We ran GFN1-xTB (tight binding) on WMo3S8 (space group No. 44) (+0.8% (010) biaxial strain) (remark: doubtful: it relaxed to a cell whose proportions differ from the given one's by over 8%) and found that its me* is 0.80 m_e.